Calculated properties

PBEsol run on ruthenium monoaluminide (RuAl) (Pm3̄m, No. 221), step edge parallel to [001] between (110) terraces, stepped (430) surface, 14.7 Å terraces separated by unreconstructed monolayer-high steps, edge termination favored by PBEsol at the middle of the chemical potential range, least coordinated site Al with 8 neighbors, 0.5 Al atoms per period above the bulk-plus-terrace count, evaluated for the Al atom having 8 neighbors in a 3.09 Å radius finished: outward displacement from the bulk position normal to the vicinal surface = -0.10 angstrom, mean bond-length relaxation (d − d_bulk)/d_bulk = -2.1 %